Computed values

Compound  System  Method  Remark  Δ(2γ_int) per solute atom in the Rice-Wang model, solute in the as-cleaved position (negative = embrittling) [eV]
O atom at the [1-210]-axis symmetric tilt grain boundary on the (10-12) plane of hcp Ti  one solute atom per 0.81 nm²  PBEsol  only its sign in r2SCAN was checked against measurements; the host has moments that may be an artifact  0.40